When Mo(CH2CCH2)Cp(CO)2 adsorbed on Mo(111) is calculated with r²SCAN+rVV10//rev-vdW-DF2 (remark: the same calculation in rev-vdW-DF2 missed its lab check), the E_f (vs. Mo(s), CH4(g), H2O(g), H2(g)) is 8.79 eV. We ran PBEsol ΔSCF on r²SCAN+rVV10 geometries on a Si atom (bonded to 3 H and N) of intact adsorbed SiH3(NiPr2) on bare Si(100), with buckled dimers (p(2×2)) (coverage 0.85 per nm²) (remark: not checked against measurements; at best metastable, as a reacted form is lower) and found that its ΔEB(Si 2p3/2) relative to gaseous SiH3(NiPr2) (reference Si bound to 3 H and N) is -0.14 eV. When the reaction Al(CH3)3(g) → Al(CH3)2* + CH3* (dissociative adsorption; Al(CH3)2 goes to the C atom and CH3 to the Si atom) at an atom of a step's edge and a top atom bonded to it (bare Si and bare C) on otherwise H-covered 4H-SiC(000-1) with bilayer steps (2.62 nm² cell) is calculated with HSE06-D3(BJ)//r²SCAN+rVV10 (remark: not checked against measurements), the reactant adsorption energy (negative if bound) is -1.81 eV and the energy of the product relative to the separated reactants is -3.51 eV. When the gas-phase dissociative ionization e⁻ + MoMe(CO)3 → MoMe(CO)2 + CO⁺ + 2 e⁻ is calculated with CCSD(T)//ωB97X-D3(BJ) (remark: not checked against measurements), the reaction threshold energy from thermochemistry at 0 K is 15.58 eV. We ran r²SCAN+rVV10 with PBEsol's Born charges and ε∞ on a superlattice of alternating rutile TiO2 and SiO2 layers in the (110) orientation (1 and 3 cation planes in turn, stress-free, space group Pmm2, the ideal rutile cell's axes a ≤ b, single domain at 0 K and fixed strain) (remark: this method missed its lab check; undoped rutile TiO2 comes out much too soft) and found that its orientationally averaged static dielectric constant is 18.5, its out-of-plane static relative permittivity is 16.5, its static relative permittivity along the a axis is 18.3, its εb(0) is 18.3 and its static k value in the c direction is 19.0. When the surface reaction of acac ligands with adsorbed H2O to adsorbed Hacac and OH on Ni(111) (Hacac: acetylacetone (enol), acac: acetylacetonate) is calculated with harmonic transition-state theory on r²SCAN+rVV10//rev-vdW-DF2 (remark: the same calculation in rev-vdW-DF2 missed its lab check on barriers), the 200 °C forward rate constant per site at unit coverages, log10(k/s⁻¹) is 10.8, the 300 °C forward rate constant per site at unit coverages, log10(k/s⁻¹) is 10.9, the 400 °C forward rate constant per site at unit coverages, log10(k/s⁻¹) is 11.0 and the 300 °C reverse rate constant per site at unit coverages, log10(k/s⁻¹) is 12.0. We ran r²SCAN on a substitutional nitrogen impurity (N_O) in amorphous In-Ga-Zn-O of composition In:Ga:Zn = 1:4:1 (site: O, original neighbors: Ga 1.85 Å, Ga 1.90 Å, Ga 2.13 Å, Zn 2.20 Å, Fermi level: CBM, reference states: ½N2 and ½O2) (remark: a learned potential made the glass; not checked against measurements, and a related check on crystals missed; one site in one model; includes a lasting rearrangement of the glass) and found that its formation energy at charge +1 is 5.22 eV. When the reaction MoO2Cl2 → MoO2Cl* + Cl* on adsorbate-free (111) surface of CoSi2 whose outermost trilayer is Si-Co-Si (A = 1.10 nm² per cell) is calculated with optB88-vdW//r²SCAN+rVV10 (remark: not checked against measurements; other bonds change too), the ΔE_rxn (separated reactants → adsorbed products) is -2.48 eV. We ran r²SCAN+rVV10 on an isolated slab with 6 metal-atom layers built from bulk P21/c Hf0.5Zr0.5O2 in the (010) orientation (alternating Hf/Zr layers, coverage of 3 H2O per 27 Å² surface cell on each side) (remark: not checked against measurements; some molecules are loosely bound and turn easily; sensitive to the arrangement of H) and found that its cation Bader charge averaged over cation layer 1 (layer 1 at the face with the higher vacuum level) is 2.68 e, its cation Bader charge averaged over cation layer 2 (layer 1 at the face with the higher vacuum level) is 2.66 e, its cation Bader charge averaged over cation layer 3 (layer 1 at the face with the higher vacuum level) is 2.66 e, its cation Bader charge averaged over cation layer 4 (layer 1 at the face with the higher vacuum level) is 2.66 e, its cation Bader charge averaged over cation layer 5 (layer 1 at the face with the higher vacuum level) is 2.66 e and its cation Bader charge averaged over cation layer 6 (layer 1 at the face with the higher vacuum level) is 2.69 e. We ran ωB97M-V without VV10//ωB97X-D3(BJ) on gaseous OsBr4 (name: osmium tetrabromide) (remark: a ground state's spin is unsure) and found that its μ_tot is 0.00 D. When Heusler Pd2ScAl is calculated with r²SCAN + SOC (remark: not checked against measurements; the lattice has imaginary phonons at 295 K in one or more functionals), the (ħω_p)² is 34.6 eV². We ran HSE06-D3(BJ)//r²SCAN+rVV10 on the reaction O-SiH2(NHtBu)* + H2O → O-SiH2(OH)* + tBuNH2 (co-reactant's ligand exchange; following O-H* + SiH2(NHtBu)2 → O-SiH2(NHtBu)* + tBuNH2; the grafted Si is bonded to one O of the surface) on non-crystalline SiO2 with 4.1 surface OH per nm² (A = 1.45 nm² per surface cell) (remark: not checked against measurements; one patch of a glass that a learned potential made; the by-product is still bonded) and found that its reaction energy excluding product desorption (separated reactants to adsorbed products) is -0.32 eV and its E_des of the gaseous product is 0.19 eV.